First-principles data

Formula & Space group & Case & Functional & Remark & Result \\
\hline
PbMoSe3Te & Pm & - & SOGGA11 & doubtful: it includes the strain energy of another functional's geometry & formation energy -0.1 eV/atom \\
Bi$_2$Ca$_4$O & I4/mmm & +4.5% equibiaxial strain in (100) & HSE & - & calculated smallest direct gap 1.256 eV; energy relative to the unstrained structure 30.04 meV/atom; average of the two in-plane principal stresses (tension taken as positive) 3.853 GPa \\
Sn$_2$MoHfS$_8$ & C2/m & -0.8% equibiaxial strain in (001) & r2SCAN-L & - & density of states within about 0.4 eV of the Fermi energy 0.452 states/eV per atom \\
Co5NiCu & I4mm & - & SevenNet-0 (machine-learned potential) & - & lowest zone-centre optic mode frequency (negative when imaginary) 68.89 cm-1 \\